DFT results

Compound & Case & Functional & Remark & S–host nearest-neighbor distance [Å] & Coordination of S \\
\hline
an extra S atom in amorphous Ti42Si8N50 & mean over cells, at the most stable site & r2SCAN & a most stable site has a host atom moved to another place, and a lower one may have been missed; a learned potential made the glass & 2.30 & 4 \\